Calculated properties

Compound	Case	Functional	Remark	Result
α-cristobalite SiO2(101) at a hydroxyl coverage of 4.9 nm⁻² (one OH per silanol Si)	reaction O-AlCl2* + H2 → O-AlHCl* + HCl (co-reactant's ligand exchange; following O-H* + AlCl3 → O-AlCl2* + HCl; the grafted Al is bonded to one O and one OH of the surface), 1.63 nm² supercell	transition-state theory on r²SCAN+rVV10	this method missed its lab check on barriers	common logarithm of the reaction rate in s⁻¹ per open site under 1 Torr of reactant gas at 100 °C -20.6; common logarithm of the reaction rate in s⁻¹ per open site under 1 Torr of reactant gas at 200 °C -15.5; common logarithm of the reaction rate in s⁻¹ per open site under 1 Torr of reactant gas at 300 °C -12.2; common logarithm of the reaction rate in s⁻¹ per open site under 1 Torr of reactant gas at 400 °C -9.9
β-Si3N4(0001) functionalized with 6.0 NH2 and 6.0 NH per square nanometer	reaction Ga-N-H* + SiH2Cl2 → Ga-N-SiH2Cl* + HCl (next cycle's ligand exchange; following N-H* + GaMe3 → N-GaMe2* + CH4 and then N-GaMe2* + NH3 → N-GaMe(NH2)* + CH4 and then N-GaMe(NH2)* + NH3 → N-Ga(NH2)2* + CH4; the grafted Ga is bonded to one N and one NH2 of the surface), 1.50 nm² supercell	transition-state theory on HSE06-D3(BJ)//r²SCAN+rVV10	r2SCAN+rVV10 missed its lab check on barriers; a higher saddle may lie on the way; the products lie above the transition state	common logarithm of the reaction rate in s⁻¹ per open site under 1 Torr of reactant gas at 400 °C 3.4; log10 of the rate constant (s⁻¹) for reaction from the adsorbed state at 100 °C -1.5; log10 of the rate constant (s⁻¹) for reaction from the adsorbed state at 200 °C 1.7; log10 of the rate constant (s⁻¹) for reaction from the adsorbed state at 300 °C 3.7; log10 of the rate constant (s⁻¹) for reaction from the adsorbed state at 400 °C 5.2
Si(111) with one F bonded to every outermost Si atom	etch step (*Si)SiF3 + Br(g) → *Si• + SiBrF3(g) (Br• breaking the last Si-Si back bond; once the site has reacted with 2 F2), 1.15 nm² surface cell	transition-state theory on HSE06-D3(BJ)//r²SCAN+rVV10 with a ωB97M-V cluster correction	r2SCAN+rVV10 missed its lab check on barriers; an adsorbed atom starts beneath the surface; its electronic state is in doubt; semilocal DFT tends to lower or remove radicals' barriers; without the halogen atom's spin-orbit coupling	log10 of the gas-surface reaction rate per open site in s⁻¹ at 1 Torr and 25 °C, gas phase as the initial state -2.7; log10 of the gas-surface reaction rate per open site in s⁻¹ at 1 Torr and 250 °C, gas phase as the initial state 0.1; log10 of the gas-surface reaction rate per open site in s⁻¹ at 1 Torr and 600 °C, gas phase as the initial state 1.7
(100) germanium with a 2×1 dimer reconstruction and every dimer atom singly H-terminated	etch step (*Ge)2(*GeH)GeCl + HCl(g) → (*Ge)2GeCl2 + *GeH2 (HCl breaking the Ge-Ge dimer bond), 1.28 nm² surface cell	transition-state theory on HSE06-D3(BJ)//r²SCAN+rVV10 with a ωB97M-V cluster correction	r2SCAN+rVV10 missed its lab check on barriers	log10 of the elementary-step rate per free surface site in s⁻¹ from the gas at p = 1 Torr and T = 25 °C -22.0; log10 of the elementary-step rate per free surface site in s⁻¹ from the gas at p = 1 Torr and T = 250 °C -11.2; log10 of the elementary-step rate per free surface site in s⁻¹ from the gas at p = 1 Torr and T = 600 °C -5.3; log10 of the rate constant in s⁻¹ for reaction from the adsorbed state at 25 °C -16.1; log10 of the rate constant in s⁻¹ for reaction from the adsorbed state at 250 °C -3.9